DFT results

Formula  Space group  Functional  Remark  Result
Sr2Ir3O8  R-3m  DFT (PBE)  doubtful: the average over energy may be far from the value at the Fermi level itself, and can even change the other way  average DOS within approximately ±0.4 eV of the Fermi level 0.457 states/eV per atom
Hf₅VC₂N₄  Cm  DFT (r2SCAN)  -  average DOS within approximately ±0.4 eV of the Fermi level 0.203 states/eV per atom; spin polarization near EF 1.63 %; maximum local spin moment 1.541 μB